According to optB88-vdW, a cobalt-for-tantalum substitution in orthorhombic lanthanum orthotantalate (1/4 substitution) (remark: doubtful) has a calculated widest gap near the Fermi level of 0.907 eV.